Formula  Symmetry  System  Method  Remark  Result
RuZr<sub>2</sub>Ge<sub>2</sub> (100) surface  P4/mbm  9.7 Å thick film  PET-MAD-S 1.6 (machine-learned potential)  -  γ<sub>surf</sub> 2.09 J m-2
Na2ScAgF6  R3  -  GW (G0W0 from HSE06)  -  theoretical largest spacing between adjacent energy levels near the Fermi level 7.411 eV; theoretical HOMO-LUMO energy gap ΔE<sub>HL</sub> 7.411 eV
Cd<sub>4</sub>MgSe<sub>2</sub>Te<sub>3</sub>  Cm  -  MACE-MPA-0+D3(BJ) (machine-learned potential)  without LO-TO splitting  highest Γ-point phonon frequency 275 1/cm
CdAg<sub>2</sub>SiSe<sub>2</sub>Te<sub>2</sub>  C2  Bi substitutional on Si, 1/4 substitution  HSE06 hybrid DFT  doubtful: a missing or small moment may come from starting with too little spin, or none  theoretical largest spacing between adjacent energy levels near the Fermi level 0.791 eV; theoretical HOMO-LUMO energy gap ΔE<sub>HL</sub> 0.000 eV